Calculated properties

According to HSE06 hybrid DFT, a neutral N vacancy in rhombohedral Zr3CN (R3m, no. 160) (35-atom cell, from the pure elements) (remark: doubtful: it includes the strain energy of another functional's geometry) has a defect formation enthalpy ΔH_f of 3.57 eV.
At the r2SCAN meta-GGA level, a neutral Br vacancy (next to 1 Ca and 2 Pb) in a sheet of Ca2PbBr6 (27-atom cell) (remark: doubtful) shows an EA of 4.28 eV.
At the DFT (PBEsol) level, a neutral Ag vacancy in Mo5Ag2 (I4/mmm) (35-atom cell, Ag-rich) shows a defect formation enthalpy ΔH_f of 0.76 eV.
At the DFT (PBEsol) level, the (101) surface of VAu3 (P4/nmm) (9.1 Å film) shows a work function φ of 4.90 eV.
According to HSE12s, a F atom occupying a N lattice site (site 1 of 3) in monoclinic Zr6N5 (C2/m, no. 12) (1 in 15) has a density of states N(E) averaged over approximately E_F ± 0.4 eV of 0.317 states/eV per atom.
At the r2SCAN meta-GGA level, the trigonal NaAg2TlSe2(11-20) surface (P-3m1, no. 164) (4.5 Å film) shows a specific surface energy of 0.36 J/m^2.
At the HISS level, the trigonal NaTl2CrCl6(11-20) surface (P-3m1, no. 164) (10.3 Å film) shows an IP of 8.25 eV.
According to HISS, the (11-20) face of heterogenite-3R (HCoO2) (11.4 Å film) has a total magnetic moment per atom of 0.25 Bohr magnetons per atom.